First-principles data

[r²SCAN] Sr6NiPd (P-31c): site moments (Ni) = 0.18 μB